Calculated properties

Q: What does DFT-r2SCAN give for a Fe3Ni4Ga(114) slab (#139)?
A: The surface energy γ is 1.98 J m-2.